Calculated properties

AlCu₄Sc in #216, Ga_Al defect, 1 in 4; HSE03; density of states within about 0.4 eV of the Fermi level: 0.227 states/eV per atom